First-principles data

hydroxylated bixbyite In2O3(111) with 3.4 bridging OH/nm², reaction O-ZnEt* + H2O → O-Zn(OH)* + C2H6 (co-reactant's ligand exchange; following O-H* + ZnEt2 → O-ZnEt* + C2H6; the grafted Zn is bonded to one O and one OH of the surface), cell cross-section 1.78 nm² parallel to the surface
functional: r2SCAN+rVV10
remark: this method missed its lab check on barriers
forward reaction barrier from the adsorbed state: 1.23 eV
ETS relative to separated reactants: 0.14 eV
backward barrier from the adsorbed products: 1.01 eV